compound, symmetry, case, theory, remark, result
ZnAg4Sc5, P4/mmm, -, MS-PBEl, -, density of states within about 0.2 eV of the Fermi level 0.724 states/eV per atom
CuUKS3, Cmcm, +1.5% uniaxial strain along [001], AM05, -, magnetic moment 0.33 μB/atom
Ir3Fe, Pm-3m, -0.8% uniaxial strain along [001], r2SCAN meta-GGA, -, computed band gap 0.00 eV
PbSnFe, Ima2, -, PBEsol+DMFT, -, largest lasting moment of a d shell in the paramagnet 1.607 μB; largest instantaneous moment of a d shell 2.220 μB; mass enhancement of the quasiparticles 4.312
NiMn2NbO6, P1, -, CHGNet 0.3.0 (machine-learned potential), -, shear modulus (Hill average) 37.12 GPa; Young's modulus (Hill average) 100.8 GPa; Poisson's ratio (Hill average) 0.358; longitudinal speed of sound in a polycrystal 5.669 km/s; transverse speed of sound in a polycrystal 2.667 km/s; elastic Debye temperature 397.4 K
V6NiBi2, P-62m, on the lattice of Ti6NiBi2, r2SCAN meta-GGA, doubtful, density of states within about 0.2 eV of the Fermi level 1.034 states/eV per atom; spin polarisation near the Fermi level -6.28 %; shear modulus (Hill average) 28.52 GPa; Young's modulus (Hill average) 73.79 GPa; elastic constant C11 97.07 GPa; elastic constant C12 52.32 GPa
CrNb2ZrC4, R3m, -, MACE-MPA-0 (machine-learned potential), -, elastic constant C44 176.4 GPa; Poisson's ratio (Hill average) 0.269; longitudinal speed of sound in a polycrystal 8.294 km/s; transverse speed of sound in a polycrystal 4.665 km/s; elastic Debye temperature 694.7 K
BaNiGe2, Cmcm, -, SOGGA, -, formation energy -0.52 eV/atom
In4Al2Sb3As3, P-4m2, -2.4% biaxial strain in the (001) plane, HSE06 hybrid DFT, -, computed band gap 0.40 eV
ZnAlPSe, R3m, -, DFT (PBEsol), -, bulk modulus 76 GPa
Ag4ScCa2Ge3, P-4m2, on the lattice of Ca2ScPd4Ge3, AM05, -, density of states within about 0.2 eV of the Fermi level 0.408 states/eV per atom
Cd3Ag2Au4, C2/m, "-2.4% biaxial strain in the (010) plane, other dimensions held", HLE17, -, density of states within about 0.2 eV of the Fermi level 0.276 states/eV per atom